{"compound": "zinc-blende GeSi", "space_group": "F-43m", "system": "Na on Ge's site", "method": "HSE06", "remark": "not converged with the cell's size", "zero phonon line (hole capture at charge -2) [eV]": 0.73}
{"compound": "gas-phase ion-pair formation e⁻ + GaCl(NMe3) → Ga(NMe3)⁺ + Cl⁻ + e⁻", "method": "CCSD(T)//ωB97X-D3(BJ)", "remark": "not checked against measurements", "thermochemical threshold energy at 0 K [eV]": 5.98}
{"compound": "amorphous Ga2O3", "system": "Ga atom (bonded to 4 O; 2.38 Å from the defect) at an O vacancy holding one H (charge -1; as H on metal; the missing O was bonded to 4 Ga; nearest metals Ga at 1.2 Å, Ga at 1.5 Å, Ga at 3.2 Å, Ga at 3.4 Å and Ga at 3.4 Å)", "method": "HSE06 on r²SCAN geometries", "remark": "such values missed their lab check; a learned potential made the glass; metals trap two of the electrons, and in HSE06 such forms are almost never as stable as charge +1", "quadrupole coupling C_Q of ⁷¹Ga [MHz]": 19.0}
{"compound": "w-AlN:Gd with Gd at 16.7% of cation sites", "system": "(0001) film, -1% epitaxial strain, one Al₄₀Gd₈N₄₈ SQS supercell", "method": "LDA", "remark": "not checked against measurements", "static permittivity perpendicular to c (at fixed strain)": 9.68, "static permittivity along c (at fixed strain)": 11.59}